DFT results

r2SCAN+rVV10 gives a gain peak (mostly the bend of OH bonded to Hf and Si) in the infrared difference spectrum (after less before, reacting groups only, field normal to the surface, 20 cm-1 line width) of the step O-HfI3* + H → O-HfI2* + HI (earlier: HfI4 binds at O-H and loses I as HI) on hydroxylated α-cristobalite SiO₂(101) (single silanols, 4.9 OH/nm²) (1.6 nm² supercell) (remark: such values missed their lab check in r2SCAN+rVV10; the product may have lower forms) a harmonic vibrational wavenumber ν̃ of 1125 cm^-1.

r2SCAN+rVV10 gives a loss peak (mostly the O-H stretch of hydrogen-bonded OH bonded to two Hf) in the infrared difference spectrum (after less before, reacting groups only, field normal to the surface, 20 cm-1 line width) of the step O-H* + AlMe3 → O-AlMe2* + CH4 on hydroxylated monoclinic HfO2(-111), with 2.3 terminal OH and 2.3 bridging OH per nm² (1.3 nm² cell) (remark: such values missed their lab check in r2SCAN+rVV10; the product may have lower forms) a harmonic vibrational wavenumber ν̃ of 3112 cm^-1.

DFT-PBEsol predicts that the band of the C-O stretch of CO bonded to Ru (one mode per cell) at the reacting site after the step Ni(CO)4 → Ni(CO)3* + CO* on uncovered (0001) face of ruthenium (1.0 nm² supercell) (remark: such values missed their lab check in r2SCAN+rVV10; the product may have lower forms) has a harmonic vibrational wavenumber ν̃ of 1998 cm^-1.

PBEsol at r2SCAN's lattice gives Pt on Si's site next to interstitial Li in diamond cubic Si [Fd-3m] (charge -1, Cs symmetry, local vibrational mode: the only one, mainly a stretch of Si-Li) (remark: the ground state's spin is unsure) a harmonic frequency calculated in the 64-atom host supercell with one k-point of 523 cm^-1.

PBEsol at r2SCAN's lattice gives Mg_In-Si_In in bixbyite In₂O₃ [Ia3̄, No. 206] (charge 0, C1 symmetry, local vibrational mode: the 3rd highest of 6 found about its light atoms) (remark: its lab check passed, but had no case like this; the structure may be metastable in r2SCAN; further local modes may be missing) an ω_harm of 695 cm^-1.